{"compound": "tetragonal intermetallic La4Pt", "space_group": "I4/m, #87", "system": "Ag replacing Pt (AgPt), 1 in 5", "method": "DFT (r2SCAN)", "DOS near E_F (about ±0.4 eV) [states/eV per atom]": 1.249}